DFT results

At the HSE06 level, Ag2BaTe2 (space group Pnma) shows a calculated band gap of 1.47 eV.
At the r2SCAN level, Ni2CaP4 (space group Fddd) shows a bulk modulus B_0 of 116 GPa.
At the r2SCAN level, AlNiHf (space group P-62m) shows a formation enthalpy of -0.68 eV/atom.
At the r2SCAN level, B-Ta2O5 (space group C2/c) shows a formation enthalpy of -3.09 eV/atom. Measurements on Ta2O5 (phase not stated) find a formation enthalpy of -2050 kJ/mol (298 K).
At the HSE06 level, V2LuO6 (space group C2/m) shows a maximum atomic magnetic moment μ_max of 0.72 μ_B and a magnetisation μ_0M of 0.00 T.
At the r2SCAN+U level, AgFeSe2O8 (001) (space group C2/m) (remark: may be polar) shows a surface energy of 0.78 J/m^2.
According to r2SCAN+U, Fe4ZnMgO8 (space group F-43m) has a net magnetic moment μ of 0.00 Bohr magnetons per atom. As measured, Mg0.5Zn0.5Fe2O4 (alloy, Fd-3m) has a saturation moment per atom of 0.7 μB.
According to r2SCAN, Zn16Cu7Zr6 (100) (space group Fm-3m) has a surface energy of 1.68 J/m^2.
At the r2SCAN level, ZrSnO4 (space group Cmmm) (remark: the crystal is unstable) shows an energy cost of O2 loss of 5.36 eV per molecule.
According to r2SCAN, the (110) surface of ZrTiAs (space group I4/mmm) has a work function of 3.69 eV.
At the r2SCAN level, AlFe3Y2 (space group R-3m) shows a bulk modulus B_0 of 85 GPa.
According to r2SCAN, MgCaTe2 (space group R-3m) has a volume per atom of 29.3 Å³ per atom.
At the r2SCAN+rVV10 level, ordered AuI1.5Br0.5 (011) (space group P-1) shows a surface energy of 0.12 J/m^2.
At the r2SCAN+rVV10 level, TeCl (20-1) (space group C2/m) shows a surface energy of 0.16 J/m^2.
According to the RPA on formation and cohesion (on r2SCAN's orbitals), RuCoSr2O6 (space group C2/m) has an E_coh (RPA) of 4.85 eV/atom.
According to r2SCAN, MnHfSi (space group Pnma) has a formation enthalpy of -0.72 eV/atom.
According to r2SCAN+U, Ni5Cs6F16 (space group Cmce) has a formation enthalpy of -2.65 eV/atom.
At the r2SCAN+rVV10 level, TeSe5 (space group C2) shows a rigidity modulus of 12 GPa and a modulus of elasticity of 31 GPa.
According to r2SCAN, Cd3Cu2P10 (space group R3m) has a calculated band gap of 1.13 eV.
According to HSE06, SrTiB2O6 (space group R-3) has a calculated smallest direct gap of 4.96 eV.
At the r2SCAN level, K3Au7 (space group Cmmm) (no spin) shows a formation enthalpy of -0.31 eV/atom.
According to r2SCAN, VTaP (space group Pnma) has a volume per atom of 13.8 Å³ per atom.
According to r2SCAN+rVV10, ordered CdTe0.875S0.125 (space group F-43m) has a rigidity modulus of 14 GPa and a modulus of elasticity of 37 GPa.
According to r2SCAN, Ir3Si2 (space group P-6m2) has a theoretical density of 14.02 g cm⁻³, an E_compound − E_competing phases of 498 meV/atom, a cohesive energy of the solid of 6.32 eV/atom and a D(E_F) of 0.66 per eV per atom. Experimentally, Ir3Si2 (hexagonal, P63/mmc) has a density of 15.22 g/cm³.